Compound & System & Theory & Remark & d(Hf_mol···H_inh), shortest [Å] & Height of the precursor Hf atom above the topmost heavy atom of the undisturbed layer [Å] & net Bader charge of the adsorbed molecule [e] \\
\hline
bare W(110) & HfI4 adsorbed on a full inhibitor layer of ethanol (bound by EtOH → C2H5O* + ½ H2; 6.7 per nm²), less one molecule per cell,, 1.48 nm² cell & r²SCAN+rVV10 & the reference layer relaxed to a lower form & 3.04 & 3.2 & -0.13 \\
bare Ru(0001) & tetrakis(dimethylamido)hafnium adsorbed on a full inhibitor layer of methanethiol (bound by MeSH → CH3S* + ½ H2; 6.3 per nm²), 1.57 nm² cell & r²SCAN+rVV10 & - & 3.46 & 3.9 & 0.01 \\
clean copper (111) surface & HfCl4 adsorbed on a full inhibitor layer of butanethiol (bound by BuSH → C4H9S* + ½ H2; 6.1 per nm²), lateral cell area: 1.48 nm² & r²SCAN+rVV10 & - & 2.91 & 3.7 & -0.02 \\
beta-Si3N4 (0001) with 6.0 OH and 6.0 NH groups per nm² & HfCl4 adsorbed on a full inhibitor layer of (dimethylamino)trimethylsilane (bound by SiMe3(NMe2) + H* → SiC3H9* + C2H7N; 2.0 per nm²), lateral cell area: 1.50 nm² & r²SCAN+rVV10 & the slab has a lower form & 3.37 & 2.7 & 0.00 \\
a-InGaZnO4 with a surface OH coverage of 6.9 per nm² & HfCl4 adsorbed on a full inhibitor layer of (dimethylamino)trimethylsilane (bound by SiMe3(NMe2) + H* → SiC3H9* + C2H7N; 3.4 per nm²), lateral cell area: 1.16 nm² & r²SCAN+rVV10 & one patch of a glass that a learned potential made; the slab has a lower form & 2.85 & 3.0 & -0.01 \\
bare C54-TiSi2(001) & HfCl4 adsorbed on a full inhibitor layer of 3-hexyne (bound by hexyne → C6H9* + H*; 2.6 per nm²), 1.57 nm² cell & r²SCAN+rVV10 & the slab has a lower form & 3.09 & 2.4 & -0.01 \\
a-HfO2 with a surface OH coverage of 6.7 per nm² & tetrakis(tert-butoxo)hafnium adsorbed on a full inhibitor layer of bis(dimethylamino)dimethylsilane (bound by SiMe2(NMe2)2 + H* → SiC4H12N* + C2H7N; 1.7 per nm²), lateral cell area: 1.19 nm² & r²SCAN+rVV10 & crowded by its periodic images; one patch of a glass that a learned potential made & 2.95 & 0.9 & 0.00 \\
a-Ta2O5 with a surface OH coverage of 4.7 per nm² & HfCl4 adsorbed on a full inhibitor layer of bis(dimethylamino)dimethylsilane (bound by SiMe2(NMe2)2 + H* → SiC4H12N* + C2H7N; 3.1 per nm²), lateral cell area: 1.27 nm² & r²SCAN+rVV10 & one patch of a glass that a learned potential made; the slab has a lower form & 2.86 & 1.5 & -0.01 \\
hydroxylated ZrO2(-111) in the monoclinic phase, with 4.5 bridging OH/nm² & HfCl4 adsorbed on a full inhibitor layer of trimethoxy(propyl)silane (bound by Si(nPr)(OMe)3 + H* → SiC5H13O2* + CH4O; 2.3 per nm²), lateral cell area: 1.33 nm² & r²SCAN+rVV10 & - & 3.15 & 2.0 & 0.00 \\
Cu2O(100) with 5.6×10¹⁴ cm⁻² bridging OH (copper native oxide model) & HfCl4 adsorbed on a full inhibitor layer of butylphosphonic acid (bound by BuPO3H2 + OH* → PC4H10O3* + H2O; 5.6 per nm²), lateral cell area: 1.43 nm² & r²SCAN+rVV10 & - & 2.82 & 3.4 & 0.00 \\
clean molybdenum (110) surface & HfCl4 adsorbed on a full inhibitor layer of 3-hexyne (bound by hexyne → C6H9* + ½ H2; 3.3 per nm²), lateral cell area: 1.54 nm² & r²SCAN+rVV10 & - & 2.57 & 2.5 & -0.02 \\
a-Al2O3 with a surface OH coverage of 7.2 per nm² & tetrakis(dimethylamido)hafnium adsorbed on a full inhibitor layer of aniline (bound by aniline + OH* → C6H6N* + H2O; 4.5 per nm²), lateral cell area: 1.11 nm² & r²SCAN+rVV10 & one patch of a glass that a learned potential made; the slab has a lower form & 3.10 & 3.3 & 0.01 \\